Compound & Symmetry & Method & Average interband ε₂ between 800 and 2500 nm \\
\hline
La-Pd-Zn compound LaPd₂Zn & Pnma & r2SCAN & 31 \\
ZrPd9Au2 & P4/mmm & r2SCAN & 51 \\
BaRu2P2 & I4/mmm & r2SCAN & 12 \\
La-Pt-Au compound La₄Pt₅Au₂ & P2/m & r2SCAN & 30 \\
Sc₂RuB₆ (scandium ruthenium boride) & Pbam & r2SCAN & 17 \\
Ba-Pd-Ga-Al compound Ba₂PdGa₃Al₄ & P4̄m2 & r2SCAN & 30 \\
Rh2CuSn2 & Pmma & r2SCAN & 25 \\
Hf-Ga-Al compound Hf₂GaAl & Amm2 & r2SCAN & 19 \\
LaCo2B6 & Immm & r2SCAN & 27 \\
YMg2Ga4 & C2/c & r2SCAN & 38 \\
Sr-Ca-Mg compound SrCa₃Mg₈ & R3m & r2SCAN & 37 \\
MnNb₄S₈ (manganese niobium sulfide) & P6₃/mmc & r2SCAN & 4.8 \\